DFT results

[rev-vdW-DF2] tetragonal Pt3Al in #127, point defect Au_Pt (site 2 of 3), on 1 of 24 sublattice sites (remark: doubtful: it includes the strain energy of another functional's geometry): substitutional energy = 0.48 eV
[rVV10] AsP in #156, point defect V_As[0], 36-atom host supercell: mean outward NN displacement Δr around the defect = 0.014 Å, greatest distance moved by any host atom = 0.106 Å
[r²SCAN+rVV10] η-UO3: formation energy = -3.24 eV atom⁻¹ [experiment: UO3 (phase not stated): formation enthalpy -294 kcal/mol (298 K)]
[LDA] Sc2NO in #15 (remark: doubtful: it includes the strain energy of another functional's geometry): formation energy = -3.14 eV atom⁻¹
[r²SCAN+SOC] Ru2PtGa4 in #139, point defect He_i[0], 28-atom cell, chemical potentials of the pure elements (remark: doubtful: it includes the strain energy of another functional's geometry): defect formation energy = 1.25 eV
[PBEsol] GeSiO4 in #113, point defect V_Si[0], 24-atom host supercell (remark: doubtful: the moment doesn't fit the electron count, so bands are partly filled on this k-mesh): total spin moment per cell = 3.641 Bohr magnetons, largest single-site spin moment (m_max) = 0.498 Bohr magnetons
[LDA] Ti2V2ZnAlC2 in #44: density of electronic states g(E) within roughly 0.4 eV on either side of the Fermi level = 0.533 states/eV per atom
[TM] Y2AuCuSi2 in #187, point defect V_Au[0], 24-atom cell, chemical potentials of the pure elements (remark: doubtful: it includes the strain energy of another functional's geometry): defect formation energy = 1.80 eV